DFT results

DD-RSH-CAM predicts that boron substituting for molybdenum in molybdenite (MoS₂) [P6₃/mmc] (remark: this method missed its lab check) has a most positive stable charge of 0.00 e and a lowest charge state that is stable of -2 e.
r2SCAN with HSE06 band edges predicts that zinc substituting for gallium in GaP (remark: this method missed its lab check) has a most positive stable charge of 0.00 e and a lowest charge state that is stable of -1 e.
DD-RSH-CAM predicts that bromine substituting for selenium in cristobalite-like GeSe₂ [I-42d] (remark: a further charge may be stable; this method missed its lab check) has a most positive stable charge of 1 e and a lowest charge state that is stable of -1 e.
DD-RSH-CAM gives argon in an interstitial position in A-type La₂O₃ (remark: the carriers may be the host's own; a lower state may be missing; the guest may have taken a host atom's site; a further charge may be stable; this method missed its lab check) a most positive stable charge of 2 e.
HSE06 predicts that lithium substituting for silicon in zinc-blende Ge₀.₅Si₀.₅ (remark: a charge may not be stable) has a most positive stable charge of 1 e and a lowest charge state that is stable of -3 e.
r2SCAN with HSE06 band edges gives bismuth substituting for zirconium in ordered Hf₀.₅Zr₀.₅O₂ [Cmmm] (remark: this method missed its lab check) a most positive stable charge of 1 e and a lowest charge state that is stable of -1 e.
HSE06 predicts that strontium substituting for indium in ZnInGaO₄ [R3m] (remark: a lower state may be missing; a further charge may be stable; not checked against measurements) has a most positive stable charge of 0.00 e and a lowest charge state that is stable of -1 e.
r2SCAN with HSE06 band edges predicts that interstitial Co in zinc-blende CdS [F-43m] (remark: a lower state may be missing; a further charge may be stable) has a most positive stable charge of 2 e and a lowest charge state that is stable of 0.00 e.
r2SCAN with HSE06 band edges predicts that argon in an interstitial position in AlN (remark: the carriers may be the host's own; a lower state may be missing) has a most positive stable charge of 2 e and a lowest charge state that is stable of 0.00 e.
r2SCAN with HSE06 band edges predicts that chromium in an interstitial position in 3C-SiC [F-43m] (remark: a lower state may be missing; a further charge may be stable) has a most positive stable charge of 3 e and a lowest charge state that is stable of 0.00 e.
HSE06 gives K on Y's site in cubic Y2O3 [Ia-3] (on the 8a site with 6 O neighbours at a mean 2.28 Å) a most positive stable charge of 1 e and a lowest charge state that is stable of -2 e.
HSE06 predicts that interstitial Co in MgO [Fm-3m] (remark: a lower state may be missing; this method missed its lab check) has a most positive stable charge of 3 e.
HSE06 gives phosphorus in an interstitial position in alpha-Al₂O₃ [R-3c] (remark: a lower state may be missing; this method missed its lab check) a most positive stable charge of 5 e and a lowest charge state that is stable of -3 e.
DD-RSH-CAM predicts that cadmium substituting for hafnium in ferroelectric orthorhombic HfO₂ (remark: a further charge may be stable) has a most positive stable charge of 0.00 e and a lowest charge state that is stable of -2 e.
HSE06 gives arsenic substituting for zirconium in ordered PbZr₀.₅Ti₀.₅O₃ [R3m] (remark: this method missed its lab check) a most positive stable charge of 1 e and a lowest charge state that is stable of -1 e.
HSE06 predicts that cobalt substituting for germanium in ordered Ge₀.₂₅Si₀.₇₅ [P-4m2] (an ordered alloy) (remark: this method missed its lab check) has a most positive stable charge of 0.00 e and a lowest charge state that is stable of -1 e.